First-principles data

* Cu2CdGeSe3Te [Cm], -1% uniaxial strain along [010]: MACE-MPA-0 (machine-learned potential) (remark: without LO-TO splitting) highest Γ-point phonon frequency 226 cm^-1
* cubic ZrPd₂Ga [Fm3̄m, #225]: LDA (remark: without LO-TO splitting) highest Γ-point phonon frequency 187 cm^-1